Calculated properties

Compound  Symmetry  Method  Remark  Energy of mixing from Na4TeO5 and Na4SeO5 in the P-1 structure [meV/atom]
Na8 O10 Se1 Te1  P1  PBEsol  doubtful: it includes the strain energy of another functional's geometry  0.852